First-principles data

Crystal & Symmetry & System & Functional & Remark & Equilibrium activation energy of diffusion by Ta vacancies, from its most stable site (Ta-rich) [eV] & Equilibrium activation energy of diffusion by Ta vacancies, from its most stable site (Si-rich) [eV] \\
\hline
TaSi2 & P6222 & dissolved Ir, rich limits set by the pure elements or spontaneous vacancies, ignoring other compounds & PBEsol on r2SCAN geometries & the same calculation in r2SCAN missed its lab check; this route is in doubt & 9.81 & 7.03 \\